Simulation summary

r²SCAN+rVV10 run on bare MgO(100), surface Mg atom (bonded to 5 O, and to N of the adsorbate; 0.1 Å above the adsorbate-free surface's top heavy atom) beside intact adsorbed SiMe3(NMe2), coverage 0.71 per nm² finished: shortest Mg-O bond distance = 2.12 angstrom, Mg-O bond length (max) = 2.23 angstrom, bond length between surface Mg and adsorbate N = 2.46 angstrom